crystal  space group  system  theory  remark  result
tetragonal TiMn₂Pt  P4/mmm  uudd state  vdW-DF-cx  -  largest spin moment on one atom 2.044 μB; energy relative to the parallel start 9.976 meV per Mn atom
monoclinic MgSn₂PbTe₄  P2/m  lattice fixed to that of MgSn₂CdTe₄  PBEsol  -  shear modulus (Hill average) 28.10 GPa; Young's modulus (Hill average) 72.78 GPa; Poisson's ratio (Hill average) 0.295; longitudinal speed of sound in a polycrystal 3.708 km/s; transverse speed of sound in a polycrystal 2.000 km/s; elastic Debye temperature 216.5 K
trigonal MoSn₄S₈Se₂  P3m1  -  rev-vdW-DF2  -  density of states within about 0.4 eV of the Fermi level 0.212 states/eV per atom
hexagonal Y₃Pd₂In₃  P6̄2m  (0001) in-plane biaxial strain of -1.6%  r2SCAN  -  strain normal to the (0001) plane 2.054 %
monoclinic NbWMoS₆  Cm  -  HSE06  doubtful: it includes the strain energy of another functional's geometry  energy of formation -1.0 eV per atom
orthorhombic Li₄CoN₂  Immm  -  HSE06  -  energy of formation -0.4 eV per atom
cubic GeHf₅N₈  F4̄3m  -  PBEsol  -  Poisson's ratio (Hill average) 0.294; longitudinal speed of sound in a polycrystal 6.029 km/s; transverse speed of sound in a polycrystal 3.254 km/s; elastic Debye temperature 466.4 K
Sn4PbCdSe6  C2/m  -  r2SCAN  -  theoretical band gap 0.3 eV